Calculated properties

When TiVH in P4/nmm is calculated with r2SCAN, the calculated density is 5.02 g/cc, the formation energy with respect to competing phases is 46 meV atom⁻¹, the atomisation energy per atom is 4.13 eV per atom and the DOS at the Fermi level is 0.70 per eV per atom.
We ran r2SCAN on LuPb₃ in Pm3̄m and found that its calculated density is 11.77 g/cc, its formation energy with respect to competing phases is 42 meV atom⁻¹, its atomisation energy per atom is 3.42 eV per atom and its DOS at the Fermi level is 0.62 per eV per atom.
When Lu₂SnTe₄ in P4₁22 is calculated with r2SCAN+rVV10, the calculated density is 6.98 g/cc, the formation energy with respect to competing phases is 40 meV atom⁻¹ and the atomisation energy per atom is 4.38 eV per atom.
When PbFeVO₅ in C2/c is calculated with r2SCAN+U, the calculated density is 6.09 g/cc.